Simulation summary

compound	space group	functional	calculated smallest direct gap [eV]
Ge2S3	R-3	r²SCAN+rVV10	0.532